PBEsol+U run on rhombohedral Tl4MnPbF12 (space group R-3m), 6 GPa finished: maximum site-projected spin moment = 2.917 μ_B